Computed values

HSE06 predicts that RuW₂Mo₃ (space group No. 123) (cell parameters taken from Ta₃W₂Ru) has a density of states within about 0.2 eV of the Fermi level of 0.701 states/eV per atom.
PBEsol gives Bi₃Hf₂Cu (space group No. 115) a density of states within about 0.2 eV of the Fermi level of 0.617 states/eV per atom, a shear modulus (Hill average) of 43.92 GPa, a Young's modulus (Hill average) of 113.6 GPa, an elastic constant C11 of 131.1 GPa, an elastic constant C12 of 79.15 GPa and an elastic constant C13 of 62.59 GPa.
r2SCAN predicts that GaAlIn₂N₃Sb (space group No. 8) (remark: doubtful) has a density of states within about 0.2 eV of the Fermi level of 0.224 states/eV per atom.
r2SCAN+rVV10 gives MoSnTe₄ (space group No. 8) a density of states within about 0.2 eV of the Fermi level of 0.518 states/eV per atom.
HSE06 gives PrAuGe (space group P63mc) a density of states within about 0.2 eV of the Fermi level of 0.147 states/eV per atom, a spin polarisation near the Fermi level of 79.12 % and a largest spin moment on one atom of 2.008 μB.
r2SCAN gives HfZr3Sn2N2 (space group P3m1) a density of states within about 0.2 eV of the Fermi level of 0.410 states/eV per atom.
PBEsol predicts that Ga₃InBAs₅ (space group No. 160) has a density of states within about 0.2 eV of the Fermi level of 0.035 states/eV per atom.
PBEsol gives CrC₂ (space group No. 191) (remark: not the ground state) a density of states within about 0.2 eV of the Fermi level of 0.705 states/eV per atom, a mean Fermi velocity of 2.647 10⁵ m/s, a spin polarisation near the Fermi level of 34.95 % and a largest spin moment on one atom of 1.910 μB.
SCAN+rVV10 predicts that Ti₂W₅Ta (space group No. 139) has a density of states within about 0.2 eV of the Fermi level of 1.010 states/eV per atom.
LDA predicts that VSiC₂ (space group No. 31) has a density of states within about 0.2 eV of the Fermi level of 0.696 states/eV per atom.
r2SCAN gives VRuCu2 (space group P4/mmm) a density of states within about 0.2 eV of the Fermi level of 0.738 states/eV per atom and a mean Fermi velocity of 3.103 10⁵ m/s.
HSE06+D3(BJ) predicts that Sb₄Te₃ (space group No. 166) (under 1.5 GPa pressure) has a density of states within about 0.2 eV of the Fermi level of 0.065 states/eV per atom.
GFN1-xTB (tight binding) predicts that ordered Ge₀.₂₅Si₀.₇₅ (space group No. 148) (uniaxially strained by -0.5% along [0001]) has a density of states within about 0.2 eV of the Fermi level of 0.141 states/eV per atom, an energy relative to the unstrained cell of 0.202 meV/atom and a uniaxial stress, positive in tension of -0.581 GPa.
HSE06 predicts that Pd₂B (space group No. 12) has a density of states within about 0.2 eV of the Fermi level of 0.278 states/eV per atom.
HSE06 gives BiAg₃Te₄ (space group No. 12) a density of states within about 0.2 eV of the Fermi level of 0.281 states/eV per atom.
optB88-vdW gives NiPtS₄ (space group No. 12) a density of states within about 0.2 eV of the Fermi level of 0.318 states/eV per atom, a shear modulus (Hill average) of 35.16 GPa, a Young's modulus (Hill average) of 87.58 GPa and a Poisson's ratio (Hill average) of 0.245.
LDA gives GaMnGe (space group No. 129) a density of states within about 0.2 eV of the Fermi level of 0.718 states/eV per atom, a spin polarisation near the Fermi level of -16.86 % and a largest spin moment on one atom of 2.105 μB. When it is measured, the ordered moment is 1.66 μB (Cu2Sb type, for Mn, M(I) site).
PBEsol predicts that GaNiW (space group No. 189) has a density of states within about 0.2 eV of the Fermi level of 1.067 states/eV per atom, a shear modulus (Hill average) of 61.70 GPa, a Young's modulus (Hill average) of 170.0 GPa, an elastic constant C11 of 306.0 GPa, an elastic constant C12 of 168.2 GPa and an elastic constant C13 of 220.4 GPa.
SOGGA predicts that InScLiCa (space group No. 216) (cell parameters taken from CaMgScIn) has a density of states within about 0.2 eV of the Fermi level of 0.731 states/eV per atom and a mean Fermi velocity of 3.069 10⁵ m/s.
HSE06 predicts that V₂W₃C₅ (space group No. 187) has a density of states within about 0.2 eV of the Fermi level of 0.347 states/eV per atom.
r2SCAN predicts that Al₄CoRh₂ (space group No. 166) has a density of states within about 0.2 eV of the Fermi level of 0.540 states/eV per atom.
HSE06 predicts that SnAu₂ (space group No. 140) (remark: doubtful) has a density of states within about 0.2 eV of the Fermi level of 0.267 states/eV per atom.
optB86b-vdW predicts that ScHf3O2S2 (space group P3m1) has a density of states within about 0.2 eV of the Fermi level of 0.586 states/eV per atom.
optB86b-vdW gives AlNi₂ (space group No. 36) (under 2.5 GPa pressure) a density of states within about 0.2 eV of the Fermi level of 0.732 states/eV per atom.